## Cl adsorbed on clean Ni(111), coverage 9.6 nm⁻², surface area of 0.62 nm² per cell
r2SCAN+rVV10 results
remark: from a provisional projection
initial mean ICOHP of intact Ni–Ni backbonds, surface Ni later bonded to 1 added Cl: -1.09 eV
mean ICOHP of the intact Ni–Ni back bonds after modification, for surface Ni bonded to 1 added Cl: -1.04 eV

## initially unpassivated NiAl(110) with bromine adsorbed to an areal density of 17.3 atoms/nm², surface area of 0.92 nm² per cell
r2SCAN+rVV10 results
remark: a rebuilt layer, which a real surface needn't reach; from a provisional projection
⟨ICOHP⟩ of intact Al–Ni back bonds, before modification, surface Al sites taking up 1 added Br: -1.38 eV
mean ICOHP of remaining aluminum–nickel back bonds after the modification at surface Al attached to 1 added Br: -1.51 eV